DFT results

hexagonal VWSe2S2 (P-6m2), at 300 K | r²SCAN+rVV10 | median group velocity v_g of the heat carriers in the most thermally resistive direction: 1.4 km s⁻¹ | median lifetime of phonons carrying heat along the worst-conducting direction: 63 ps
HgGa4P4Se (R3m) | HSE06 + SOC | n_i at 900 K: 2.4e+15 cm⁻³